DFT (r2SCAN) predicts that intermetallic Ca₆AuGa₅ (Cmmm, orthorhombic) has an interband ε2 (0.5 eV) of 74, an interband ε2 (0.75 eV) of 29, an interband ε2 (1 eV) of 20, an interband ε2 (1.25 eV) of 16, an interband ε2 (1.5 eV) of 14 and an interband ε2 (2 eV) of 10.
DFT (r2SCAN) predicts that Bi3InMo2O12 (C2/c) has a r2SCAN gap without the coupling of 3.18 eV.
DFT (r2SCAN) gives NbV₂Si (niobium vanadium silicide) (Cmcm, orthorhombic) a states at the Fermi level per eV per atom of its element (Nb 4d) of 0.43, a states at the Fermi level per eV per atom of its element (V 3d) of 0.83 and a states at the Fermi level per eV per atom of its element (Si 3p) of 0.047.
DFT (r2SCAN) gives Au₅InTe (gold indium telluride) (P4/mmm, tetragonal) a colour CIELAB (L*) of 85, a colour CIELAB (a*) of 1, a colour CIELAB (b*) of 6 and a colour CIELAB (C*) of 6.
DFT (r2SCAN) gives Sc₂NiPdSb₂ (scandium nickel palladium antimonide) (Pm, monoclinic) a computed band gap of 0.17 eV.
r2SCAN with spin–orbit coupling gives C14H15N3OS (P21) a valence spin splitting of 0.00 meV and a conduction spin splitting of 0.00 meV.
DFT (r2SCAN) predicts that NaTaSiO₅ (C2/c, monoclinic) has an electron mass (at 2° from c) of 0.53 m_e, an electron mass (along b) of 6.2 m_e and an electron mass (at 2° from the normal to the bc plane) of 10 m_e.
r2SCAN+rVV10 predicts that C18H8Cl4O2 (C2/c) has an energy above hull of 300 meV/atom, a cohesive energy of 5.34 eV/atom and a density of 1.73 g/cm³.
hybrid DFT (HSE06) gives CaNi₂O₃(O₂) (Pmmn, orthorhombic) a computed least direct gap of 1.84 eV.
DFT (r2SCAN) predicts that intermetallic Au₃In₂Ga₂ (C2/m, monoclinic) has a reflectance (450 nm) of 73 %, a reflectance (550 nm) of 71 %, a reflectance (633 nm) of 72 % and a reflectance (650 nm) of 71 %.
DFT (r2SCAN) predicts that BaZn2Ga2 (P4/nmm) has a permittivity at 633 nm (ε1) of -1.2 and a permittivity at 633 nm (ε2) of 15.
DFT (r2SCAN) predicts that Mg5PdAg6 (Immm) has a field gradient Vzz (Pd) of -3.42 ×10²¹ V/m², a field gradient's asymmetry (Pd) of 0.86, a quadrupole coupling size (Pd) of 54.5 MHz and a highest NQR line (Pd) of 14.8 MHz.